## bare amorphous InGaZnO4, surface Zn atom (bonded to 3 O; 1.2 Å below the adsorbate-free surface's top heavy atom) beside intact adsorbed SiMe3(NHSiMe3), coverage 0.86 per nm²
r2SCAN ΔSCF on r2SCAN+rVV10 geometries results
remark: its lab check passed, but had no case like this; one small patch, and a learned potential made the glass; a bond of the surface opens
Zn 2p3/2 binding energy shift relative to the substrate peak: 0.29 eV
Zn 2p3/2 core-level shift excluding final-state screening, relative to the same line of the substrate: 0.33 eV
final-state (screening) contribution to the Zn 2p3/2 binding energy shift from the substrate line: -0.04 eV